First-principles data

Within GGA-PBEsol, YRuGa₅ in P4/mmm, tetragonal is found to have a DOS within ~0.2 eV of EF of 0.328 states/eV per atom, a Voigt–Reuss–Hill shear modulus of 56.63 GPa, a Hill-averaged Young's modulus of 142.8 GPa, an elastic constant C11 of 188.2 GPa, an elastic constant C12 of 34.38 GPa and an elastic constant C13 of 70.91 GPa.